Simulation summary

Formula  Method  Remark  Result
single H substituting for one O in amorphous In–Al oxide of composition In:Al = 2:1  HISS  a learned potential made the glass; not checked against measurements; some of its traps are shallow in r2SCAN, and may ionise in a larger cell; at some sites another trap is over 1 eV lower  site-to-site variation (standard deviation) of the +1/-1 defect level 0.43 eV; site-to-site variation (standard deviation) of the +1/-1 level, after any energetically favourable hop at each charge 0.41 eV
oxygen vacancy (V_O) in amorphous indium gallium oxide with In:Ga = 1:5  r2SCAN  a learned potential made the glass; not checked against measurements; the RPA puts such levels lower in energy  site-to-site variation (standard deviation) of the +2/0 level, after any energetically favourable hop at each charge 0.25 eV
interstitial hydrogen in amorphous indium hafnium oxide (In:Hf = 5:1)  HISS  a learned potential made the glass; not checked against measurements; some of its traps are shallow in r2SCAN, and may ionise in a larger cell  site-to-site variation (standard deviation) of the +1/-1 defect level 0.24 eV; site-to-site variation (standard deviation) of the +1/-1 level, after any energetically favourable hop at each charge 0.22 eV
amorphous indium gallium zinc oxide (In:Ga:Zn = 5:1:6 in atomic ratio) with interstitial oxygen  HSE06  a learned potential made the glass; not checked against measurements, and a related check on crystals missed  site-to-site variation (standard deviation) of the 0/-2 defect level 0.14 eV; standard deviation across defect sites of the 0/-2 thermodynamic transition level measured from the valence band edge 0.13 eV
interstitial oxygen in amorphous indium zinc oxide (In:Zn = 5:1)  HSE06  a learned potential made the glass; not checked against measurements, and a related check on crystals missed  site-to-site variation (standard deviation) of the 0/-2 defect level 0.14 eV
oxygen vacancy (V_O) in amorphous indium germanium oxide with In:Ge = 5:1  HISS  a learned potential made the glass; not checked against measurements; some of its traps are shallow in r2SCAN, and may ionise in a larger cell; leaves out sites that trap nothing; at some sites another trap is over 1 eV lower  site-to-site variation (standard deviation) of the +2/0 defect level 0.35 eV; site-to-site variation (standard deviation) of the +2/0 level, after any energetically favourable hop at each charge 0.44 eV; σ_sites of the +2/0 transition level, both charges at a single site 0.40 eV
H_i in amorphous SnO2  HISS  a learned potential made the glass; not checked against measurements  standard deviation over sites of the (+1/-1) transition level (only hydride configurations counted for charge -1) 0.29 eV